Q: What does MACE-MPA-0 (machine-learned potential) give for Sc2Al3BN6 [P3m1, no. 156]?
A: The volume is 11.2 A^3/atom.

Task: estimate the DFT (PBEsol) result for ZrHg3 [Pm-3m, no. 221].
Answer: near-Fermi-level density of states (DOS, window half-width ≈ 0.2 eV) 0.844 states/eV per atom, ⟨vF⟩ 3.831 10⁵ m/s, Voigt–Reuss–Hill shear modulus 31.86 GPa, E_VRH 86.61 GPa, elastic stiffness c11 124.0 GPa and elastic stiffness c12 91.81 GPa

Q: What does PBE+D3(BJ) give for SnZnO2 [P4mm, no. 99] (remark: doubtful)?
A: The harmonic average of the effective mass of holes over crystal directions is 1.005 m_0.

Task: estimate the DFT-LDA result for YSc2In2N5 [R3m, no. 160] (+2.4% (0001) biaxial strain).
Answer: volume 12.5 A^3/atom